Computed values

crystal	space group	case	functional	remark	γ_surf [J/m2]
Ni2Hf2Si3(0 1 0) slab	No. 63	spin polarisation off	r²SCAN	-	1.37
CdAg2SiTe3S(2 2 1) slab	No. 8	-	r²SCAN	-	0.29
Ra4Zr3TiO12	P4/mmm	(100) surface	r²SCAN	-	1.08
Pt2DySi2(1 1 2) slab	No. 129	-	r²SCAN	-	1.31
Al2Ga2Bi2O9(2 0 1) slab	No. 55	-	r²SCAN	-	1.15
Ta2Cr2C3	R-3m	(0001) surface, no spin	PBEsol	-	2.31
CsCl-type MgLu(1 0 0) slab	-	-	r²SCAN	-	1.11
Cu2SiSe3(1 3 -3) slab	No. 9	-	r²SCAN+rVV10	may be polar	0.52